Simulation summary

HISS predicts that Hf on Si's site next to interstitial O in beta-Si3N4 in P63/m (net spin 1 μB at charge -1 and 0 μB at charge -2, in a metastable form at charge -1) (remark: one charge is never the lowest (negative U); such values missed their lab check) has an emission width at 0 K (electron capture at charge -1) of 0.66 eV and an emission width at 0 K (hole capture at charge -2) of 0.64 eV.
HSE06 gives Va_C–H_i in 4H-silicon carbide in P6_3mc (C site with quasi-cubic stacking, spin magnetic moments of 1 μB in the +2 charge state and 0 μB in the +1 charge state, with the +2 state in a metastable atomic configuration) (remark: one charge is never the lowest (negative U); such values missed their lab check) an emission width at 0 K (electron capture at charge +2) of 0.43 eV.
HSE06 predicts that C_O–La_Hf in monoclinic hafnium oxide in P2_1/c (on O bonded to 4 Hf at 2.20 Å on average, magnetization 0 μB per cell at charge -1 and 1 μB per cell at charge -2, not the lowest-energy form at charge -2) (remark: a lower electronic state was found; the host also self-traps holes; such values missed their lab check) has an emission width at 0 K (hole capture at charge -2) of 0.44 eV.
HSE06 gives Tc on Si's site in alpha-quartz SiO2 in P3221 (net spin 2 μB at charge +1 and 1 μB at charge 0) (remark: the spin is unsure; such values missed their lab check) an emission width at 0 K (electron capture at charge +1) of 0.57 eV and an emission width at 0 K (hole capture at charge 0) of 0.60 eV.
HISS predicts that the Al_Y defect in bixbyite yttrium oxide (Y site, CN = 6 (O), d_avg = 2.28 Å, M = 1 μB (q = +1), 0 μB (q = 0)) (remark: such values missed their lab check) has an emission width at 0 K (electron capture at charge +1) of 0.58 eV.
r2SCAN predicts that Bi_Si–C_Si in diamond cubic silicon (net magnetization 0 μB (q = +1), 1 μB (q = 0)) (remark: such values missed their lab check) has an emission width at 0 K (electron capture at charge +1) of 0.11 eV.
r2SCAN predicts that Pd on Al's site in wurtzite AlN in P63mc (net spin 3 μB at charge 0 and 2 μB at charge -1) (remark: such values missed their lab check) has an emission width at 0 K (electron capture at charge 0) of 0.47 eV and an emission width at 0 K (hole capture at charge -1) of 0.46 eV.
HSE06 gives Ag on Sn's site in rutile SnO2 in P42/mnm (net spin 2 μB at charge -1 and 1 μB at charge -2) (remark: such values missed their lab check) an emission width at 0 K (hole capture at charge -2) of 0.50 eV.
HISS gives S_Ge–Sn_Ge in diamond-cubic germanium (net magnetization 0 μB (q = +2), 1 μB (q = +1)) (remark: such values missed their lab check) an emission width at 0 K (electron capture at charge +2) of 0.05 eV and an emission width at 0 K (hole capture at charge +1) of 0.06 eV.
HSE06 predicts that C_O–Va_O in monoclinic gallium oxide (3-fold Ga-coordinated O site (mean distance 1.91 Å) and 4-fold Ga-coordinated O site (mean distance 2.01 Å), total magnetic moment 0 μB for q = +2 and 1 μB for q = +1, metastable configuration for q = +2) (remark: one charge is never the lowest (negative U); the host also self-traps holes; such values missed their lab check) has an emission width at 0 K (hole capture at charge +1) of 0.51 eV.
HSE06 predicts that the Pt_Mg defect in MgO (magnesium oxide) in Fm-3m (net magnetization 0 μB (q = +2), 1 μB (q = +1)) (remark: such values missed their lab check) has an emission width at 0 K (hole capture at charge +1) of 0.77 eV.
r2SCAN predicts that the Pd_Cd defect in zinc-blende cadmium telluride (net magnetization 2 μB (q = 0), 1 μB (q = -1)) (remark: such values missed their lab check) has an emission width at 0 K (electron capture at charge 0) of 0.09 eV and an emission width at 0 K (hole capture at charge -1) of 0.09 eV.
DD-r2SCAN gives the Mn_B defect in cubic boron arsenide (net magnetization 3 μB (q = +1), 4 μB (q = 0)) (remark: may be a broken-symmetry spin state; such values missed their lab check) an emission width at 0 K (electron capture at charge +1) of 0.10 eV.
r2SCAN gives the Cr_La defect in hexagonal lanthanum oxide (net magnetization 3 μB (q = 0), 4 μB (q = -1)) (remark: one vibration describes it poorly; the host also self-traps holes; such values missed their lab check) an emission width at 0 K (hole capture at charge -1) of 0.35 eV.
HSE06 gives the Co_Al defect in alpha-alumina (total magnetization (μB): 0 for q = 0, 1 for q = -1, metastable minimum for q = -1) (remark: a lower electronic state was found; such values missed their lab check) an emission width at 0 K (electron capture at charge 0) of 0.82 eV and an emission width at 0 K (hole capture at charge -1) of 0.77 eV.
HISS gives La on Zr's site in ZrSiO4 in I41/amd (net spin 1 μB at charge 0 and 0 μB at charge -1) (remark: such values missed their lab check) an emission width at 0 K (electron capture at charge 0) of 0.68 eV.
HISS gives the Ru_i defect in cubic gallium arsenide (net magnetization 1 μB (q = +1), 2 μB (q = 0)) (remark: such values missed their lab check) an emission width at 0 K (electron capture at charge +1) of 0.13 eV and an emission width at 0 K (hole capture at charge 0) of 0.13 eV.
DD-r2SCAN gives Al on Zn's site next to interstitial O in InGaZnO4 in P2/m (with its cations ordered, net spin 1 μB at charge 0 and 0 μB at charge -1) (remark: one charge is never the lowest (negative U); such values missed their lab check) an emission width at 0 K (hole capture at charge -1) of 0.45 eV.
HISS predicts that the N_O defect in bixbyite scandium oxide (net magnetization 2 μB (q = +3), 1 μB (q = +2)) (remark: one charge is never the lowest (negative U); such values missed their lab check) has an emission width at 0 K (electron capture at charge +3) of 0.69 eV.
DD-r2SCAN predicts that the Cu_Zr defect in baddeleyite (zirconia) (net magnetization 1 μB (q = 0), 0 μB (q = -1)) (remark: the spin is unsure; a lower electronic state was found; such values missed their lab check) has an emission width at 0 K (electron capture at charge 0) of 0.62 eV.
r2SCAN predicts that Ti on Zn's site in zinc-blende ZnS in F-43m (net spin 1 μB at charge +1 and 2 μB at charge 0) (remark: such values missed their lab check) has an emission width at 0 K (electron capture at charge +1) of 0.24 eV and an emission width at 0 K (hole capture at charge 0) of 0.24 eV.
r2SCAN predicts that Ta_Hf–H_i in HfZrO4 (HZO) in Pc (net magnetization 0 μB (q = -2), 1 μB (q = -3)) (remark: the host also self-traps holes; such values missed their lab check) has an emission width at 0 K (hole capture at charge -3) of 0.46 eV.
DD-r2SCAN predicts that a vacancy of Ga next to interstitial F in wurtzite GaN in P63mc (net spin 1 μB at charge +1 and 2 μB at charge 0) (remark: the spin is unsure; may be a broken-symmetry spin state; the same atoms are lower as another defect; such values missed their lab check) has an emission width at 0 K (electron capture at charge +1) of 0.30 eV and an emission width at 0 K (hole capture at charge 0) of 0.41 eV.
DD-r2SCAN gives the Pt_C defect in C (carbon) in Fd-3m (net magnetization 0 μB (q = +2), 1 μB (q = +1)) (remark: such values missed their lab check) an emission width at 0 K (electron capture at charge +2) of 0.21 eV and an emission width at 0 K (hole capture at charge +1) of 0.22 eV.
HISS predicts that the Ti_Zn defect in sphalerite zinc selenide (net magnetization 0 μB (q = +2), 1 μB (q = +1)) (remark: such values missed their lab check) has an emission width at 0 K (electron capture at charge +2) of 0.26 eV.
HSE06 gives the Hg_Ti defect in tetragonal strontium titanate (total magnetization (μB): 1 for q = +1, 0 for q = 0, metastable minimum for q = +1) (remark: one charge is never the lowest (negative U); depends on the cell's size; may include a distortion of the host itself; such values missed their lab check) an emission width at 0 K (electron capture at charge +1) of 0.47 eV.
DD-r2SCAN predicts that Cu on Zn's site in ZnTe in F-43m (net spin 1 μB at charge 0 and 0 μB at charge -1) (remark: such values missed their lab check) has an emission width at 0 K (electron capture at charge 0) of 0.10 eV and an emission width at 0 K (hole capture at charge -1) of 0.09 eV.
r2SCAN gives the N_O defect in anatase (titanium dioxide) (total magnetization (μB): 1 for q = +2, 0 for q = +1, metastable minimum for q = +1) (remark: one charge is never the lowest (negative U); it has rearranged away from the named sites; a lower electronic state was found; one vibration describes it poorly; the host also self-traps holes; such values missed their lab check) an emission width at 0 K (hole capture at charge +1) of 0.49 eV.
HISS gives Se on O's site in bixbyite In2O3 in Ia-3 (net spin 1 μB at charge +3 and 0 μB at charge +2, in a metastable form at charge +2) (remark: it has rearranged away from the named sites; one charge is never the lowest (negative U); such values missed their lab check) an emission width at 0 K (electron capture at charge +3) of 0.47 eV.
HISS predicts that the As_In defect in ZB indium phosphide (net magnetization 1 μB (q = +1), 0 μB (q = 0)) (remark: such values missed their lab check) has an emission width at 0 K (electron capture at charge +1) of 0.17 eV and an emission width at 0 K (hole capture at charge 0) of 0.16 eV.